rutile germanium dioxide, zinc replacing germanium (Zn_Ge) by HSE06 -> emission width at 300 K (electron capture at charge -1) 0.58 eV
Al7BN8 [Cm], sodium replacing boron (Na_B), ordered alloy by DD-RSH-CAM -> emission width at 300 K (electron capture at charge -1) 0.65 eV